Simulation summary

Ta3Cu2Al3 (P3m1); PBEsol; compression modulus 135 GPa
tetragonal Ir2Hf2La (100) surface (I4/mmm), 6.7 Å film; HSE06; E_vac − E_F 3.7 eV